DFT results

Q: What does r²SCAN give for a Zn atom (bonded to 4 O; 2.24 Å from the defect) at an O vacancy holding one H (charge -1; as H on metal; the missing O was bonded to 1 In and 3 Zn; nearest metals Zn at 1.6 Å, Zn at 1.8 Å, In at 2.0 Å, Zn at 2.2 Å and Zn at 3.1 Å) in amorphous In-Ga-Zn oxide (In:Ga:Zn = 5:1:6) (remark: not checked against measurements; a learned potential made the glass; it may ionize in a larger cell; metals trap two of the electrons, and in HSE06 such forms are almost never as stable as charge +1; without the cell's charged background, about 0.2 eV higher per unit of positive charge; with the core hole its sign may differ)?
A: The initial-state Zn 1s binding energy relative to the average for zinc in the defect-free film is 0.39 eV and the Zn 1s binding energy shift without final-state effects, relative to the same atom in the absence of the defect is 0.39 eV.

Q: What does RPBE//rev-vdW-DF2 give for the reaction MoO2(acac)* → MoO2* + acac* on Mo(110) (acac: acetylacetonate) (remark: this method puts whole depositions too far uphill)?
A: The ΔE_rxn (species adsorbed separately) is -0.63 eV.

Task: estimate the r2SCAN+rVV10 result for a free-standing α-Al2O3(01-12) slab (corundum, R-3c) with 8 cation layers (indexing cell 4.8 × 4.8 × 13.0 Å, biaxial strain: -2%, adsorbates: none) (remark: not checked against measurements; the k-mesh can miss a band edge).
Answer: E_vac − E_VBM averaged over both surfaces 6.54 eV, χ (mean of both faces) 1.67 eV and calculated electronic band gap (counting any surface states) 4.87 eV

Task: estimate the ωB97X-D3(BJ) result for gaseous InMe3(PMe3)⁻ (doublet, in loosely held pieces, anion of: trimethyl(trimethylphosphine)indium) (remark: the ion is at best metastable).
Answer: zero-point energy 5.945 eV

Q: What does r²SCAN give for an O atom (bonded to 1 In, 2 Ga and 1 Zn; 2.73 Å from the defect) at an O vacancy holding two H (charge 0; as two H on metals; the missing O was bonded to 2 In, 1 Ga and 1 Zn; nearest metals In at 2.1 Å, Zn at 2.2 Å, Ga at 2.3 Å, In at 2.6 Å and Zn at 3.0 Å) in amorphous form of InGaZnO4 (remark: such values missed their lab check; a learned potential made the glass)?
A: The ¹⁷O quadrupole coupling constant (C_Q) is -2.97 MHz and the EFG tensor asymmetry is 0.70.

Q: What does RPBE + defect scattering theory give for a B-for-Si substitution in NiSi in Pnma, no. 62 (remark: not checked against measurements)?
A: The average residual resistivity per at.% over crystal directions, dilute limit is 2.88 μΩ cm per at.%.

Q: What does ωB97M(2)//PBE0-D3(BJ) give for the gas-phase reaction AsH2(OH) → AsH2 + OH (remark: not checked against measurements)?
A: The DH_298 (bond dissociation enthalpy) is 326.9 kJ/mol.

Task: estimate the PBE0-D3(BJ)//ωB97X-D3(BJ) result for the gas-phase dissociative ionization e⁻ + SiMe3(nPr) → SiMe3⁺ + nPr + 2 e⁻ (remark: not checked against measurements).
Answer: reaction threshold energy from thermochemistry at 0 K 9.85 eV

Q: What does rev-vdW-DF2 give for an ordered monolayer of the alcohol C18H38O (R-OH → RO* + ½ H2, R = octadecyl) on bare Ru(0001) surface (4.54 molecules/nm², 2 per cell)?
A: The number of gauche defects in the chains is 0 per cell, the mean molecule–substrate bond count is 2.5 per molecule and the mean bonding distance between oxygen in the molecule and ruthenium in the surface is 2.17 Å.

Q: What does RPBE give for Cu vacancy in CuAl in C2/m (cell with β = 125°) (remark: the same calculation in r2SCAN missed its lab check on diffusion in compounds)?
A: The energy barrier for migration in the a direction, Em is 1.16 eV, the total activation enthalpy of diffusion along [100], ΔHf + ΔHm, at stoichiometry and 300 °C is 1.48 eV, the migration barrier along b is 1.16 eV and the activation energy for diffusion along b (formation + migration), stoichiometric crystal at 300 °C is 1.48 eV.

Q: What does r2SCAN+rVV10 give for the reaction Hf-O + NH3 → Hf-NH2 + H-O of one molecule with one Hf-O bond in amorphous HfSiO4 network (adsorbate-free starting structure, one typical 2.16 Å bond, first shell of the target Hf: 7 O, of the leaving O: 3 Hf at 90° and 147° to the bond) (remark: a learned potential made the glass)?
A: The net Bader charge of the hafnium atom under attack is 2.64 e and the QTAIM charge of the leaving O atom is -1.32 e.

Q: What does scalar-relativistic r2SCAN give for a neutral Al atom interacting with a neutral Co atom in vacuum (lowest-energy state found, μ > 0 for Co(δ+) polarity)?
A: The electric dipole moment at an internuclear distance of 1.6 Å is 0.02 D, the electric dipole moment at an internuclear distance of 1.8 Å is 0.40 D and the electric dipole moment at an internuclear distance of 2 Å is 1.03 D.

Q: What does rev-vdW-DF2//r2SCAN+rVV10 give for the vacancy left by removing a top Ga atom (originally bonded to 5 F) and 3 F on GaF3 in amorphous form (in-plane supercell area: 1.39 nm2) (remark: not checked against measurements; one site of one small amorphous model)?
A: The change in energy once the other metal atoms can change sites is -0.03 eV.

Q: What does LDA give for monoclinic (P21/c) HfO2 with La on 6.25% of the cation sites and compensating vacancies on 1.56% of the O sites (clamped to the polar phase's (111) plane at -3% biaxial strain, in its own lowest orientation, one quasi-random Hf30La2O63 cell) (remark: not checked against measurements)?
A: The direction-averaged clamped-strain static permittivity is 18.7, the out-of-plane static dielectric constant at constant strain, long axis about 55° and twofold axis about 55° off the film normal, the normal lying in its acute angle is 19.9, the mean high-frequency relative permittivity is 5.04, the lowest eigenvalue of the clamped static dielectric tensor is 14.5, the intermediate principal low-frequency dielectric constant at constant strain, ionic plus electronic is 19.3 and the maximum principal value of the clamped static dielectric tensor (constant strain) is 22.2.

Q: What does r2SCAN+rVV10 give for wurtzite GaN with Be on 12.5% of the cation sites and Ti on 12.5% of the cation sites (stress-free, one quasi-random Ga36Be6Ti6N48 cell, single domain) (remark: this method missed its lab check)?
A: The d33 is 4.4 pm/V, the d31 is -1.8 pm/V, the d15 is -2.1 pm/V and the d33,f (clamped film, along c) is 3.18 pm/V.

Task: estimate the r2SCAN+rVV10 result for In-doped wurtzite GaN with In on 4.17% of cation sites (σ = 0, Ga46In2N48 SQS (one configuration), homogeneous P reversal, wurtzite → h-BN-like → inverted wurtzite).
Answer: transition-state cell volume normalized per cation site 22.52 Å^3, ratio of lattice constants c/a at the transition state 1.424 and calculated electronic band gap (at the transition state) 1.80 eV

Q: What does HSE06 give for Re substituting for Zr in an isolated β-ZrNCl monolayer (remark: a further charge may be stable)?
A: The favored charge state with the Fermi energy at the gap centre is 1 e, the highest accessible stable charge state q is 2 e and the smallest stable q (signed) is 0.00 e.

Task: estimate the ωB97X-D3(BJ) result for gaseous BCl(OiPr)⁺ (singlet, cation of: chloro(isopropoxo)boron).
Answer: zero-point energy 2.830 eV

Q: What does r2SCAN+rVV10 + harmonic transition-state theory on rescaled rev-vdW-DF2 geometries and vibrations give for O migration toward the interior of Al3Sc at its Al/Sc-terminated (111) facet (θ_O = 4.6 nm⁻² (4 atoms/cell), least-bound atom, IS: lowest subsurface minimum at depth ≤ 2.15 Å, FS: lowest minimum at depth 2.15–4.3 Å, rest of the adlayer still adsorbed) (remark: not checked against measurements; a lower route may have been missed)?
A: The log₁₀(k/s⁻¹) at 200 °C is -0.1, the log₁₀(k/s⁻¹) at 300 °C is 2.2 and the log₁₀(k/s⁻¹) at 400 °C is 3.8.

Q: What does r2SCAN+rVV10 give for charge-compensated Al/Si co-doped polar orthorhombic HfO2 (Pca2_1) with Al on 6.25% and Si on 3.12% of cation sites and vacancies on 1.56% of O sites (at zero stress, one Hf29Al2SiO63 SQS realization, spatially uniform switching, roles of polar and spacer layers exchanged)?
A: The average anion displacement relative to the cations is 0.389 Å and the average effective charge carried by an anion during switching is -1.94 e.

Task: estimate the r2SCAN ΔSCF on r2SCAN+rVV10 geometries result for a C atom (in C2H6Al; bonded to 3 H and Al; one of 2 alike) of reacted AlMe3 (split into C2H6Al (on O) and CH3 (on Si)) on OH-terminated amorphous SiO2 (4.1 OH nm⁻²) (adsorption density 0.69 nm⁻²) (remark: not checked against measurements; one small patch, and a learned potential made the glass; the surface is metastable, as it has a lower form; other products may be lower).
Answer: chemical shift of the carbon 1s binding energy relative to carbon bound to 3 H and Al in vapour-phase trimethylaluminium -0.62 eV, initial-state contribution to the C 1s core-level shift relative to C bonded to 3 H and Al in gas-phase AlMe3 0.17 eV and final-state (screening) part of the C 1s shift (relative to C bonded to 3 H and Al in gaseous AlMe3) -0.79 eV

Q: What does r2SCAN+rVV10//rev-vdW-DF2 give for the CH3CH2CH2C adsorbate on the Co/Si-terminated CoSi(100) facet (remark: the same calculation in rev-vdW-DF2 missed its lab check; the slab's lower magnetic state isn't used)?
A: The formation energy relative to CH4(g) and H2(g) is 2.95 eV.

Task: estimate the r2SCAN+rVV10 result for the reaction Si-C + CH3OH → Si-OCH3 + H-C of one molecule with one Si-C bond in hydrogenated amorphous silicon carbonitride (SiCN:H) with 39% H (modelled as Si36N22C28H54) (at one 1.87 Å bond picked as typical, with the attacked Si bonded to 1 N and 3 C, and the leaving C to 2 H and 2 Si at angles of 105°, 113° and 117° to the bond, with the molecule beside it, before it reacts) (remark: the glass is a bond-switching model).
Answer: d(Si–C) between the attacked and leaving atoms 1.87 Å, distance of the molecule's oxygen atom from the attacked silicon atom 5.17 Å, distance of the transferred hydrogen atom from the molecule's oxygen atom 0.97 Å and leaving C–transferred H separation 5.16 Å

Task: estimate the HSE06 result for a Zr-for-Si substitution in β-N4Si3 (remark: less sure for a partly filled d or f shell; the carriers may be the host's own; a charge may not be stable; the host's gap may be too narrow).
Answer: E(2−/4−) - E_VBM 5.43 eV and E_CBM - E(2−/4−) 0.33 eV

Task: estimate the r²SCAN result for a Ga-for-Zr substitution in HfO4Zr in P-1, no. 2 (ordered phase of the alloy).
Answer: shortest Ga–O bond length, q = +1 1.94 Å, displacement of Ga from the lattice site in charge state +1 0.18 Å, shortest Ga–O bond length, q = 0 1.92 Å, displacement of Ga from the lattice site in charge state 0 0.30 Å, shortest Ga–O bond length, q = -1 1.94 Å and displacement of Ga from the lattice site in charge state -1 0.17 Å

Task: estimate the r²SCAN result for Si interstitial at the Lomer dislocation in Si in Fd-3m, no. 227 (Burgers vector 1/2⟨110⟩, line along ⟨110⟩, glide plane (001), core structure: 5/7 ring, one defect per 15.4 Å of line) (remark: this method missed its lab check; the crystal between the cell's cores is strongly sheared).
Answer: dislocation binding energy with the Fermi level at the middle of the band gap, positive if attractive, defect charge +2 in the bulk and 0 at the dislocation core 2.00 eV, segregation energy to the dislocation for charge state 0, sign chosen so that positive means attraction 2.11 eV and segregation energy to the dislocation for charge state -1, sign chosen so that positive means attraction 2.56 eV

Task: estimate the transition-state theory on r2SCAN+rVV10 result for a single Cu adatom on W(110) with Zr in a quarter of its top layer (remark: not checked against measurements; the added element's arrangement is assumed).
Answer: single-path hopping rate in the most favourable direction at 25 °C 0.12 s⁻¹, single-path hopping rate in the most favourable direction at 100 °C 61 s⁻¹, single-path hopping rate in the most favourable direction at 250 °C 74000 s⁻¹ and single-path hopping rate in the most favourable direction at 400 °C 3.8e+06 s⁻¹

Task: estimate the ωB97M-V/SMD//B3LYP-D4 result for OH⁻-induced Si–H bond rupture in Si(SiH3)F2-H (a molecular model of silicon) in aqueous media (explicit solvation by 3 further H2O, 1 mol dm⁻³ etchant, by an associative mechanism) (remark: this method missed its lab check).
Answer: gas-phase ΔEel part of the activation Gibbs energy at 25 °C 76.0 kJ/mol, implicit-solvent correction to the activation free energy at 25 °C 17.6 kJ/mol, zero-point correction to the Gibbs free energy barrier at 25 °C -16.6 kJ/mol, ΔH_therm contribution to ΔG‡(25 °C) -2.6 kJ/mol and −TΔ‡S (25 °C) 3.3 kJ/mol

Task: estimate the r²SCAN result for the vacancy–Sc complex (v_Ga–Sc_Ga) in β-Ga2O3 (in the energetically most favorable arrangement on its migration route) (remark: depends on the cell's size; a rival form or path lies close; not checked against measurements).
Answer: minimum eigenvalue of the elastic dipole tensor P(q = -3), electron chemical potential at the VBM (positive for a defect that expands the host) 2.5 eV, middle eigenvalue of the elastic dipole tensor, charge state -3, EF at the valence band maximum (positive for lattice expansion) 9.4 eV and P1 in the -3 charge state for EF = Ev (elastic dipole principal values ordered P1 ≥ P2 ≥ P3, positive for dilatation of the crystal) 16.6 eV

Task: estimate the rev-vdW-DF2 result for *CH3CH2CH3 → *CH3CH2CH2 + *H on the Al/Ni-terminated NiAl(110) facet.
Answer: stretched C-H bond length in the TS geometry (bond breaking) 1.68 Å, magnitude of the imaginary frequency at the transition state in the rigid-slab approximation 953 cm-1, net QTAIM charge on the adsorbate in the transition state -0.26 e and ZPE difference between transition state and initial state -0.16 eV

Task: estimate the rev-vdW-DF2//r2SCAN+rVV10 result for the reaction Ti* + 4 F* + 2 HCl(g) → Ti vacancy + TiF2Cl2(g) + 2 HF(g) at a top Ti atom (originally bonded to 4 O and 2 F) on fluorinated anatase TiO2 (101) slab with 10.3 F atoms per square nanometre (in-plane supercell area: 1.16 nm2) (remark: r2SCAN+rVV10 missed its lab check on which materials etch).
Answer: net reaction energy per atom removed 3.34 eV

Task: estimate the r²SCAN result for S solute at the Σ5(210)[001] STGB in fcc Ir (energetically preferred site, 0.83 nm² of boundary area per solute atom).
Answer: closest S-Ir separation at the solute atom 2.21 Å, Q_Bader(S solute) -0.23 e and Voronoi polyhedral volume of the S solute atom 15.5 Å^3